Simulation summary

Within HISS, a near-interface Si dangling bond with three Si back-bonds at SiO2/Si(001) (depth in Si = 0.8 Å, relative to interface 2) (remark: one site in one model; the same calculation in HSE06 failed its lab check) is found to have an E(0/-1) − EV, with EV of Si of 1.15 eV.